Calculations on famatinite Cu3SbS4 (I-42m) with r2SCAN yield a bulk resistivity times mean free path along the axis where the product is largest of 143 ×10⁻¹⁶ Ω m².
Calculations on the barium silver antimonide BaAgSb (P$\bar{6}$m2) with r2SCAN + SOC yield a r²SCAN bandgap including SOC of 0.00 eV.
With r2SCAN, we obtain for B$_2$FeRh$_4$RuSc$_2$ (P4/mbm) a net magnetization of 0.43 μ_B/atom. When B2FeRh4RuSc2 (phase not stated) is measured, the saturation moment per atom is 0.31 μB (4 K, at 2 T).
With r2SCAN shifted to the HSE06 gap, we obtain for the rubidium sodium lead fluoride Rb$_2$NaPbF$_6$ (I4/m) a computed optical absorption onset relative to E$_g$ of 0.26 eV, a photon energy hν at the 10 per micron onset of direct absorption of 1.54 eV, a direct absorption coefficient at 589 nm of 0.00 per μm and an ideal solar conversion efficiency of a 0.5 micron thick PV cell without phonon-assisted absorption of 6.3 %.
With HSE06, we obtain for Rb2NdBiS4 (P2/m) (remark: 4f levels left out) a computed minimum direct band gap of 2.91 eV.
Calculations on the zirconium zinc antimonide ZrZnSb$_2$ (Amm2) with r2SCAN yield a real part of the dielectric function at 633 nm of 6.7 and an imaginary permittivity ε″ at 633 nm of 20.
With r2SCAN+U, we obtain for Ca$_2$Cr$_5$La$_8$O$_{30}$Ti$_5$ (P$\bar{1}$) an effective electron mass at 13° to the a direction of 1.3 m_e and a conduction-band effective mass 14° off the ac-plane normal of 2.0 m_e.
Calculations on Ba2InZrO6 (No. 225) with r2SCAN yield a site-averaged O spin moment (incl. induced contributions) of 0.17 Bohr magnetons.
With r2SCAN, we obtain for the barium strontium magnesium fluoride BaSrMg$_2$F$_8$ (I$\bar{4}$) an incompressibility of 60 GPa.
Calculations on Mo2Se3S (P3m1) with r2SCAN+rVV10 yield a mean atoms-in-molecules (AIM) charge on Mo of 1.12 e, a mean atoms-in-molecules (AIM) charge on Se of -0.52 e and a mean atoms-in-molecules (AIM) charge on S of -0.70 e.
With r2SCAN, we obtain for cuprorivaite (Egyptian blue) a conduction-band density-of-states effective mass of 19 m_e, a N$_C$ (300 K) of 2e+21 per cm³, a separation between the lowest conduction band and the next one of the same spin of 0.00 eV, an energy offset to the CBM of the other spin channel of 2.08 eV, a valence-band hole effective mass of 19 m_e and a hole DOS effective mass of 9.2 m_e.
With r2SCAN, we obtain for aragonite-type praseodymium borate a volume of 12.0 Å³/atom.
Calculations on the barium rhodium oxide Ba$_3$Rh$_2$O$_9$ (R$\bar{3}$c) with r2SCAN yield an in-plane electron effective mass m*$_{ab}$ of 11 m_e and a conduction-band effective mass along c of 19 m_e.
Calculations on intermetallic Ag$_8$Zn$_2$Sn (C2/m) with r2SCAN yield a computed bandgap energy of 0.00 eV.
Calculations on the lanthanum palladium telluride La$_4$PdTe$_3$ (Cmmm) with r2SCAN+rVV10 yield an average Bader volume of La of 24.5 Å³, an average Bader volume of Pd of 36.3 Å³ and an average Bader volume of Te of 42.0 Å³.
Calculations on the rubidium potassium fluoride Rb$_4$K$_3$F$_8$ (C2/m) with r2SCAN yield a volume of 22.5 Å³/atom.
Calculations on intermetallic MgAg$_2$Au$_2$Ga (Pmc2$_1$) with r2SCAN yield a d$_{NN}$(Au–Ga) of 2.51 Å, a d$_{NN}$(Ag–Au) of 2.76 Å, a d$_{NN}$(Mg–Au) of 2.80 Å and a d$_{NN}$(Ag–Ga) of 2.87 Å.
Calculations on intermetallic Cr$_4$CoIr$_3$ (I4/mmm) with r2SCAN yield a net magnetization of 0.00 μ_B/atom.
With r2SCAN, we obtain for Nb5Ge2As (I4/mcm) a n(As 4s) per atom summed over filled states of 1.4, an occupied As 4s band centre relative to E$_F$ of -12.66 eV, a n(As 4p) per atom summed over filled states of 3.5 and an occupied As 4p band centre relative to E$_F$ of -4.93 eV.
Calculations on the calcium palladium fluoride CaPdF$_6$ (R$\bar{3}$m) with r2SCAN yield an energy separation between the two highest valence bands of 0.08 eV.
With r2SCAN+rVV10, we obtain for potassium zinc chloride (Pnma) an energy separation between the two highest valence bands of 0.00 eV.
Calculations on the rubidium strontium lead antimonide Rb$_2$SrPbSb$_2$ (Ibam) with r2SCAN+rVV10 yield a magnitude of C$_Q$(Sr) of 17.5 MHz, a highest Sr NQR frequency of 2.88 MHz, a principal component of the electric field gradient at the lead site of -9.84 ×10²¹ V/m², an EFG asymmetry (Pb) of 0.10, a principal component of the electric field gradient at the antimony site of -18.6 ×10²¹ V/m² and an EFG asymmetry (Sb) of 0.99.
With r2SCAN, we obtain for Zr2SbAs (R3m) a principal component of the electric field gradient at the antimony site of -1.70 ×10²¹ V/m², an EFG asymmetry (Sb) of 0.00, a magnitude of C$_Q$(Sb) of 22.4 MHz, a highest Sb NQR frequency of 6.71 MHz, a principal component of the electric field gradient at the arsenic site of 2.64 ×10²¹ V/m² and an EFG asymmetry (As) of 0.00.
With r2SCAN, we obtain for intermetallic Ag$_3$Zn$_3$In (P6$_3$/m) a bare Drude plasma energy of 7.20 eV, a smallest eigenvalue of the unscreened plasma frequency tensor of 7.01 eV, a lowest plasmon energy ħω_pl of 10.76 eV, a plasmonic figure of merit −ε′/ε″ at 633 nm of 0.52, an opaque-surface solar absorptance α$_{sol}$ of 22 % and a daylight transmittance of a 10 nm film of 18 %.
With r2SCAN + SOC, we obtain for CuLaS$_2$SrTe (Cmcm) a valence-band spin splitting of 0.00 meV, an α (VB spin splitting) of 0.00 eV Å, an energy separation of the spin-split conduction bands of 0.00 meV and a SOC-induced spin-splitting parameter α (conduction band) of 0.00 eV Å.
With r2SCAN, we obtain for Pt6ZnSb (Fm-3m) an E$_f$ of -0.29 eV per atom.
With r2SCAN, we obtain for intermetallic HfNiIrAl (F$\bar{4}$3m) (remark: metallic, and in good metals electrons carry most of the heat) a Pugh ratio (K/G) of 2.79, a longitudinal sound velocity v$_L$ of 4.84 km/s, a v$_t$ of 2.38 km/s, a Debye-averaged speed of sound of 2.68 km/s, a Debye temperature θ$_D$ of 324 K and a theoretical minimum κ$_L$ of 0.88 W/(m K).
Calculations on Sc4As3Te (P63/mmc) with r2SCAN yield a hyperbolic bandwidth of 0.17 eV and a mean ε2 over 800–2500 nm (interband only, no Drude term) of 17.
Calculations on AtEuH (P4/nmm) with r2SCAN+rVV10 yield a d$_{NN}$(Eu–H) of 2.44 Å and a d$_{NN}$(Eu–At) of 3.42 Å.
Calculations on the thallium protactinium plutonium sulfide Tl$_2$PaPu$_2$S$_6$ (C2/m) with r2SCAN+rVV10 yield a m$_e$*[010] of 46 m_e.
Calculations on CsI3 (Pnma) with r2SCAN+rVV10 yield an I–I nearest-neighbor distance of 2.88 Å and a d$_{NN}$(Cs–I) of 3.73 Å.
Calculations on BCl$_4$KO$_{12}$S$_4$ (Cc) with r2SCAN yield a d$_{NN}$(S–O) of 1.42 Å, a d$_{NN}$(B–O) of 1.46 Å, a d$_{NN}$(S–Cl) of 2.01 Å and a d$_{NN}$(K–O) of 2.69 Å.